At the r2SCAN+rVV10 level, orthorhombic USI3 (space group Imma, #74) shows a heat of formation of -0.99 eV/atom.

At the r2SCAN level, tetragonal Zr5Fe4Ag (space group P4/mmm, #123) shows a heat of formation of -0.04 eV/atom.

At the r2SCAN level, triclinic Co4Ni7Rh (space group P-1, #2) shows a heat of formation of 0.00 eV/atom.

According to r2SCAN+U+rVV10, cubic Rb2NiMnBr6 (space group Fm-3m, #225) has a heat of formation of -1.36 eV/atom.

According to r2SCAN, orthorhombic Ta14NbRu (space group Cmmm, #65) has a heat of formation of -0.08 eV/atom.

At the r2SCAN level, orthorhombic YNiB4 (space group Cmmm, #65) shows a heat of formation of -0.57 eV/atom.

At the r2SCAN+rVV10 level, trigonal CsCuTcBr6 (space group P312, #149) shows a heat of formation of -0.83 eV/atom.

At the r2SCAN+rVV10 level, triclinic C11H17F3N2O2 (space group P-1, #2) shows a heat of formation of -0.42 eV/atom.

According to r2SCAN, tetragonal Zr6PdIn (space group I4/mmm, #139) has a heat of formation of -0.25 eV/atom.

According to r2SCAN, monoclinic La6ON5 (space group C2/m, #12) has a heat of formation of -1.83 eV/atom.

According to r2SCAN, Mo2Mn6P3 (space group Pmmn) has a heat of formation of -0.42 eV/atom.

According to r2SCAN, rhombohedral Mg4HfTa3N8 (space group R-3m, #166) has a heat of formation of -1.36 eV/atom.